Mo2 Ta1 W1 (P4/mmm); r2SCAN; lattice parameter a 3.186 Å; c lattice constant 6.382 Å; ρ_calc 14.27 g/cm3; average nearest-neighbor distance 2.751 Å; shortest interatomic contact 2.742 Å
In3 Zr1 (I4/mmm); r2SCAN; lattice parameter a 4.255 Å; c lattice constant 9.885 Å; vs measured: a = 4.3 Å (ZrAl3 type (DO23), room-temperature form)